Calculated properties

Sr₄GeN₄ (space group C2/c, monoclinic) | TASK | calculated TASK band gap indirectness (E_dir − Eg): 0.11 eV
Cu₂InBS₄ (space group I4̄, tetragonal) | B3LYP | static relative permittivity: 9.7
Sc₃InO (space group Pm3̄m, cubic) | r2SCAN | spectral width of the hyperbolic region: 0.00 eV | chroma √(a*² + b*²): 8 | L* value: 78 | CIELAB a*: -8 | color coordinate b*: -1 | minimum plasma frequency over polarization directions: 3.44 eV
InGeTe₃ (space group R3̄, rhombohedral) | PBEsol (remark: without LO-TO splitting) | highest Γ-point phonon frequency: 274 cm⁻¹
SnB₂O₃F₂ (space group P31m, trigonal), element: F, hole: half | r²SCAN, with half a hole | F K-edge first inflection point (half core hole): 688.2 eV | F K-edge first peak position (half core hole): 688.9 eV | F 1s X-ray absorption cross section at the lowest-energy peak with half an electron removed from the core level: 0.443 Mb | highest-intensity F K-edge XAS peak position (HCH): 696.9 eV
CePtSi2 (space group Cmcm) | r2SCAN | formation energy per atom: -1.07 eV per atom
CsTmCdTe₃ (space group Cmcm, orthorhombic) | r²SCAN+rVV10 | mass per unit volume: 6.08 g cm⁻³ | formation energy with respect to competing phases: -17 meV per atom [expt.: density 6.036 g/cm³ (orthorhombic, calculated from X-ray cell)]
Ge₂SiAs₃ (space group C2/m, monoclinic) | r²SCAN+rVV10 | mass per unit volume: 4.71 g cm⁻³ | formation energy with respect to competing phases: 4 meV per atom | E_coh: 3.76 eV per atom
vaterite-type erbium orthoborate (space group C2/c, monoclinic) | r²SCAN+rVV10 (remark: 4f moments left out) | net magnetic moment μ: 0.00 μB per atom
Ga4Sb3P (space group P-43m) | r²SCAN+rVV10 | formation energy per atom: -0.23 eV per atom
Cu3VSe4 (space group P-43m) | r²SCAN+rVV10 | G: 25 GPa | tensile modulus: 62 GPa
Co₃Pd₈ (space group C2/m, monoclinic) | r2SCAN | formation energy per atom: 0.00 eV per atom
CoMn2O4 (space group I41/amd) | HSE06, on the structure from r²SCAN+U, of the electrons alone, at long wavelengths | birefringence: 0.295 | n: 2.209
Ga₃BO₆ (space group Pnma, orthorhombic), temperature: 300 | Boltzmann equation in r²SCAN | average lattice thermal conductivity at room temperature from the Boltzmann transport equation with r2SCAN: 5.31 W/(m·K) | smallest principal value of the lattice thermal conductivity tensor at room temperature calculated with the r²SCAN functional: 4.69 W/(m·K) | lattice thermal conductivity anisotropy ratio κ_max/κ_min at room temperature (BTE, r2SCAN): 1.30 | average relative linewidth ⟨Γ/ω⟩ at room temperature from the r2SCAN phonon Boltzmann equation: 1.93 % | fraction of the phonon thermal conductivity carried by interband tunneling at room temperature (r2SCAN BTE): 10.26 %
ZrPd6Zn (space group P4/mmm) | r2SCAN | B0: 175 GPa
Mn3Cu13 (space group Im-3m), double counting: fixed, bands: r2scan, kelvin: 600 | r²SCAN+DMFT at 600 K with a fixed double counting, paramagnetic, with an assumed rate for phonons | DMFT resistivity at 600 K: 77 micro-ohm cm | paramagnetic-state thermoelectric power at 600 K from dynamical mean-field theory: 41 μV/K
SrPtGe (space group Pnma, orthorhombic) | r2SCAN | volume: 21.6 Å³ per atom
Mg₂CdTeSe₂ (space group Cmc2₁, orthorhombic) | Boltzmann equation in r²SCAN+rVV10 | fraction of the phonon thermal conductivity carried by interband tunneling at room temperature (r2SCAN BTE): 2.10 % | lattice thermal conductivity anisotropy ratio κ_max/κ_min at room temperature (BTE, r2SCAN): 1.29 | r2SCAN BTE phonon thermal conductivity κph in the direction of poorest heat conduction at room temperature: 3.89 W/(m·K) | average relative linewidth ⟨Γ/ω⟩ at room temperature from the r2SCAN phonon Boltzmann equation: 1.21 % | mean phonon thermal conductivity κph at room temperature calculated using r2SCAN with van der Waals corrections: 4.4 W/(m·K)
ordered Mg₀.₂₅Hg₀.₂₅Zn₀.₅S (space group I4̄2m, tetragonal) | HSE06 | formation energy per atom: -0.93 eV per atom
Mg3BN3 (space group P63/mmc) | r²SCAN's bands fitted to HSE06's (with spin-orbit coupling) | Eg used (HSE06+SOC): 2.59 eV
Y₄Ni₂GaGe₄ (space group C2/m, monoclinic) | r2SCAN | net magnetic moment μ: 0.00 μB per atom
NdPdBr (space group P-3m1) | HSE06 (remark: 4f levels left out) | calculated Eg (direct): 1.09 eV
zinc-blende GaBi (space group F-43m), (110) surface | r²SCAN+rVV10 | electron work function: 4.16 eV
germanium ditelluride (space group I4̄2d, tetragonal) | r²SCAN+rVV10 | calculated bandgap energy: 0.40 eV [expt.: GeTe2 (phase not stated): optical gap 0.82 eV (film, annealed at 100 °C, partly crystallised, Tauc plot)]